First-principles data

lone strontium atom on a free-standing one-layer 1H-MoSe<sub>2</sub> membrane with one vacant Se column (two Se atoms missing) (adatom binding site, substrate supercell of 79 atoms) was studied in HSE06+rVV10 on r2SCAN+rVV10 geometries, where its highest occupied eigenvalue aligned to the electrostatic vacuum potential on the atom's side equals -4.60 eV and its lowest unoccupied eigenvalue aligned to the electrostatic vacuum potential on the atom's side equals -3.38 eV. single Cd atom on free-standing ML 1H-WS<sub>2</sub> with an in-plane S divacancy, both vacancies in the top face at adjacent sites (relaxed adsorption geometry, approach from above, periodic sheet of 79 atoms) was studied in HSE06+rVV10 on r2SCAN+rVV10 geometries, where its highest occupied eigenvalue aligned to the electrostatic vacuum potential on the atom's side equals -5.31 eV and its lowest unoccupied eigenvalue aligned to the electrostatic vacuum potential on the atom's side equals -4.45 eV. Within r2SCAN+rVV10, one In adatom on freestanding perfect h-BN monolayer with the in-plane lattice expanded by 6% biaxially (adatom binding site, substrate supercell of 72 atoms) is found to have a highest occupied eigenvalue aligned to the electrostatic vacuum potential on the atom's side of -3.05 eV and a lowest unoccupied eigenvalue aligned to the electrostatic vacuum potential on the atom's side of -2.39 eV. lone zinc adatom on suspended monolayer 1H-WSe<sub>2</sub> with one W and three of its coordinating Se atoms missing, cut from the upper surface (relaxed adsorption geometry, approach from above, periodic sheet of 77 atoms) was studied in r2SCAN+rVV10, where its highest occupied eigenvalue aligned to the electrostatic vacuum potential on the atom's side equals -5.26 eV and its lowest unoccupied eigenvalue aligned to the electrostatic vacuum potential on the atom's side equals -4.62 eV.